double perovskite Ca2CoTeO6 / r2SCAN+U / Ca RMS displacement per axis at 298 K: 0.081 Å / Co RMS displacement per axis at 298 K: 0.070 Å / Te RMS displacement per axis at 298 K: 0.054 Å / O RMS displacement per axis at 298 K: 0.083 Å
fluoborite (Mg3(BO3)F3), T = 300 K / r²SCAN / phonon thermal conductivity along the a axis: 8.6 W/m·K / phonon thermal conductivity along b: 8.6 W/m·K / κ_L along c: 22 W/m·K
BaCuScSe3 [Cmcm], Cu 2p3/2 core level / HSE06 / E_B measured from E_VBM: 929.84 eV
orthorhombic NbNiAs [Pnma, orthorhombic], holes in the valence band / r2SCAN+SOC (remark: The undoped crystal's own electrons and holes change the coefficient by 10 μV/K or more up to 10²¹ per cm³ at 300 K, up to 10²¹ at 600 K and up to 10²¹ at 900 K, and the second set's often at heavier doping and lower temperature too. Those values, of which some even have their sign reversed, hang on the overlap, and on giving electrons and holes the same relaxation time. r2SCAN can close a real gap. HSE06 gives these bands no gap) / thermopower at 300 K for a doping level of 1e+18 cm⁻³: 14 μV K⁻¹ / thermopower at 300 K for a doping level of 1e+19 cm⁻³: 15 μV K⁻¹ / thermopower at 300 K for a doping level of 1e+20 cm⁻³: 19 μV K⁻¹ / thermopower at 300 K for a doping level of 1e+21 cm⁻³: 30 μV K⁻¹
triclinic SrAg2SiSe3S [P1, triclinic] / r2SCAN+rVV10 and r2SCAN (remark: signs depend on the cell's orientation) / piezoelectric stress coefficient e21: 0.00 C/m2 / piezoelectric stress coefficient e22: -0.04 C/m2 / piezoelectric stress coefficient e23: 0.12 C/m2 / piezoelectric stress coefficient e24: -0.01 C/m2 / piezoelectric stress coefficient e25: 0.07 C/m2 / piezoelectric stress coefficient e26: 0.03 C/m2
K2CuP [Cmcm], electrons / HSE06+SOC / thermopower at 300 K for a doping level of 1e+18 cm⁻³: -400 μV K⁻¹ / thermopower at 300 K for a doping level of 1e+19 cm⁻³: -211 μV K⁻¹ / thermopower at 300 K for a doping level of 1e+20 cm⁻³: -68 μV K⁻¹
monoclinic InAlS2 [C2/c, monoclinic], free carriers (electrons) / r2SCAN+SOC (remark: The undoped crystal's own electrons and holes change the coefficient by 10 μV/K or more up to 10¹⁸ per cm³ at 900 K, and the second set's often at heavier doping and lower temperature too. Those values hang on the gap, and on giving electrons and holes the same relaxation time. r2SCAN usually makes a gap too narrow. HSE06 gives these bands a gap of 0.92 eV) / thermopower at 600 K for a doping level of 1e+18 cm⁻³: -421 μV K⁻¹ / thermopower at 600 K for a doping level of 1e+19 cm⁻³: -233 μV K⁻¹ / thermopower at 600 K for a doping level of 1e+20 cm⁻³: -88 μV K⁻¹
monoclinic ZrSe2S [P21/m, monoclinic], T = 600 K / r2SCAN+rVV10 / a-axis lattice thermal conductivity of a single 100 nm grain: 2.0 W/m·K / b-axis κ_ph within one 100 nm crystallite: 4.6 W/m·K / κ_L along c in a single 100 nm grain: 0.39 W/m·K